DFT results

Formula; Symmetry; Case; Theory; Result
alpha-Al2O3; R-3c; C on Al's site next to Cl on O's site, charge 0, C1 symmetry; HSE06 at r2SCAN's lattice; mean C–O distance (defect C to 2 O neighbours) 1.381 Å
monoclinic HfO₂; -; Hf-site La paired with O-site C, C1-symmetric defect at the 3-fold O site, q = +3; r2SCAN meta-GGA; "mean C–O distance (defect C to 2 O neighbours) 1.312 Å; net integrated spin magnetization 0 Bohr magnetons"
m-ZrO₂; -; Zr-site Ga paired with O-site C, C1-symmetric defect at the 3-fold O site, q = +3; PBEsol at r2SCAN's lattice; mean C–O distance (defect C to 2 O neighbours) 1.276 Å
HfZrO4; Pc; C on O's site next to Ta on Hf's site, polar orthorhombic phase, Hf and Zr in alternate (001) planes, charge +3, at a 3-fold site of O, C1 symmetry; PBEsol at r2SCAN's lattice; mean C–O distance (defect C to 2 O neighbours) 1.487 Å